DFT results

Within r2SCAN molecular dynamics, the Ga primary knock-on atom (PKA) in ordered In0.5Ga0.5As (CuAu-ordered ZB, knock-on atom with 4 As neighbours, 144-atom box at 0 K, near-[001] recoil (≈3° off), 55° off the nearest bond, undeflected path passing 1.9 Å from the As atom 4.6 Å ahead, single 14.3 eV recoil run) is found to have a number of vacant As sites left of 0.00, a number of vacant Ga sites left of 1, a number of vacant In sites left of 0.00, a number of atoms left out of place (interstitial, shifted or on another element's site) of 1, a number of atoms that took a like atom's site of 1 and a final distance of the struck atom from its site of 5.7 Å.